Formula	Symmetry	System	Theory	MLIP-BTE ⟨κ_l⟩ at room temperature with one element assigned a different mass [W m-1 K-1]	Phonon thermal conductivity κ_ph in the best heat-conducting direction at room temperature with the mass of one atomic species altered (Boltzmann transport, machine learning interatomic potential) [W m-1 K-1]	Phonon thermal conductivity κ_ph in the lowest-κ direction at room temperature, from the Boltzmann equation with an ML potential and a modified mass for one element [W m-1 K-1]	Lattice thermal conductivity anisotropy ratio κ_max/κ_min at room temperature (BTE, machine-learned potential, one element's mass changed)	Mean lattice thermal conductivity κ_l at room temperature from Boltzmann transport using an ML potential, with all elements monoisotopic and one assigned a different mass [W m-1 K-1]	Phonon ⟨Γ/ω⟩ at room temperature (MLIP, BTE, modified mass for one element) [%]
LiCu2NbSe4	P-42m, No. 111	temperature: 300, mass of: Li, mass: 17.0	Boltzmann equation in PET-MAD, on a structure that the potential relaxed and DFT didn't, with Li's mass set to 17	4.23	5.52	1.66	3.33	4.30	2.28